We ran r2SCAN on HSE06 geometries on Si on Hf's site next to Y on Hf's site in HfO2 (Pca21) (charge 0, spin 1/2, about C1 symmetry, nucleus: Hf with 7 O at 1.99 to 2.24 Å, 1.99 Å from the atom with the most spin) (remark: a lower, rearranged state exists; the electron may be partly the host's own; the isotropic part lacks core polarization) and found that its A_iso(¹⁷⁷Hf) is -22.5 MHz and its dipolar ¹⁷⁷Hf hyperfine coupling constant T (A∥ = a_iso + 2T) is -0.64 MHz.